Calculated properties

Within DFT (PBEsol), Sb substituting for Te (Sb_{Te}) (site 3 of 3) in Mo₂SeTe₃ (P3m1, trigonal) (1/12 substitution) (remark: doubtful: it includes the strain energy of another functional's geometry) is found to have an energy of substitution of 1.05 eV.

Al substituting for Sn (Al_{Sn}) in Ge₉Sn (R3m, rhombohedral) (1/4 substitution) was studied in PET-OMat-S (machine-learned potential), where its energy of substitution equals -0.16 eV.

S substituting for N (S_{N}) (site 1 of 4) in alpha-N₄Si₃ (1/16 substitution) was studied in MACE-MPA-0 (machine-learned potential), where its energy of substitution equals 3.18 eV.

Ga substituting for Zn (Ga_{Zn}) (site 1 of 2) in MgO₂Zn (Ama2, orthorhombic) (1/8 substitution) was studied in PET-OMAD-S (machine-learned potential), where its energy of substitution equals -0.03 eV.

Within PET-OMAD-S (machine-learned potential), Mo substituting for W (Mo_{W}) in IrO₅W (Amm2, orthorhombic) (1/4 substitution) is found to have an energy of substitution of 0.56 eV.

Sb substituting for P (Sb_{P}) in WC-type MoP (biaxial ε_∥ = +2% on (0001), doping level 1/18) was studied in DFT (PBE), where its energy of substitution equals 2.58 eV.

C substituting for N (C_{N}) in w-BN (P6₃mc, hexagonal) (1/18 substitution) was studied in DFT (PBE) (remark: doubtful: it includes the strain energy of another functional's geometry), where its energy of substitution equals 4.23 eV.

Within rev-vdW-DF2, Sn substituting for Ge (Sn_{Ge}) in GeSiW (I4mm, tetragonal) (1/9 substitution) (remark: doubtful: it includes the strain energy of another functional's geometry) is found to have an energy of substitution of 1.43 eV.

Within SevenNet-0 (machine-learned potential), Ti substituting for In (Ti_{In}) (4-fold site) in CIn₂S (P3m1, trigonal) (at a (0001) biaxial strain of +1% (ordered structure's axes), site fraction 1/18) is found to have an energy of substitution of -1.96 eV.

Within r2SCAN meta-GGA, O substituting for N (O_{N}) (next to 6 W) in CN₃Ta₂W₂ (P3m1, trigonal) (1/12 substitution) is found to have an energy of substitution of 0.32 eV.

Within PBE+rVV10L, Au substituting for Cu (Au_{Cu}) in Al₂Cu (P3̄m1, trigonal) (+2% equibiaxial strain in (0001) ∥ cubic {111}, replacing 1 in every 9) (remark: doubtful: it includes the strain energy of another functional's geometry) is found to have an energy of substitution of -0.48 eV.

Within DFT (PBE), Mn substituting for Ti (Mn_{Ti}) in N₃Ti₂Zr (I4/mmm, tetragonal) (1/10 substitution) is found to have an energy of substitution of 3.02 eV.

Na substituting for Ti (Na_{Ti}) in Al₃Ti (C2/m, monoclinic) (1/8 substitution) was studied in MACE-MPA-0 (machine-learned potential), where its energy of substitution equals 2.34 eV.

Sb substituting for Sn in SnSi2Ge3 (P3m1) (1 in 4) was studied in PET-OMat-S (machine-learned potential), where its energy of substitution equals 0.30 eV.

Within r2SCAN meta-GGA, Zn substituting for Na (Zn_{Na}) in elpasolite AlF₆K₂Na (1/4 substitution) is found to have an energy of substitution of 4.82 eV.

Within PET-OMat-S (machine-learned potential), C substituting for N (C_{N}) (site 1 of 2) in β-Ge₃N₄ (P6₃/m, hexagonal) (1/16 substitution) is found to have an energy of substitution of 2.48 eV.